Simulation summary

Task: estimate the HSE06 on r²SCAN geometries result for an O atom (bonded to 1 In and 2 Ga; 3.49 Å from the defect) at interstitial H (charge +1; as a hydroxyl; nearest metals Ga at 2.6 Å, In at 2.8 Å, Ga at 2.9 Å, Zn at 3.0 Å and Zn at 3.4 Å) in InGaZnO4 in a low-density amorphous state at 4.75 g/cm³ (remark: such values missed their lab check; a learned potential made the glass).
Answer: quadrupole coupling C_Q of ¹⁷O 5.05 MHz